When NaInS2 (R-3m) is calculated with MACE-MPA-0 (machine-learned potential), the formation energy per atom is -0.88 eV/atom.
We ran r²SCAN on Cd2SiS4 (I-42m) and found that its formation energy per atom is -0.82 eV/atom.
We ran GGA-PBEsol on V4CoZn (P4/mmm) and found that its formation energy per atom is -0.04 eV/atom.
We ran r²SCAN on BaMgCu2P2 (P-3m1) and found that its formation energy per atom is -0.70 eV/atom.